First-principles data

tetragonal BiRbFr2H2F4 [I4/mmm, tetragonal]; N12 (remark: doubtful: the cell and its end members may not have kept one structure); mixing enthalpy with respect to Fm-3m Fr2RbBiF6 and Fm-3m Fr2RbBiH6: 30.29 meV per atom